Formula  System  Theory  Remark  Initial-state Ti 2p binding-energy shift caused by the defect, mean over 2 atoms 3.1 Å from the defect's centre, the 3rd highest in value of 3 sorts there [eV]  Defect-induced initial-state Ti 2p binding-energy shift for one atom 3.1 Å from the defect center (2nd highest value among 3 site types at that distance) [eV]  Initial-state ΔBE(Ti 2p) due to the defect (single atom, highest ΔBE of 3 site types 3.1 Å from defect center) [eV]  Mean initial-state O 1s core-electron binding energy shift (ΔCEBE) induced by the defect on 2 atoms lying 3.2 Å from its centre [eV]  Initial-state Al 2p binding energy shift due to the defect, for a single atom 3.3 Å from the defect centre [eV]
TiN(001)/a-Al2O3/TiN(001) (+5.2 O/nm²)  Si on Al's site (2.2 Å into the amorphous Al2O3 from the electrode's outer plane; nearest its centre are Si at 0.0 Å, O at 1.7 Å and O at 1.8 Å) in a stack  PBEsol on r2SCAN geometries  atoms' shifts narrowly missed their lab check; one small model of the interface; the stack has a lower, rebuilt form  -0.03  0.04  0.10  0.11  0.23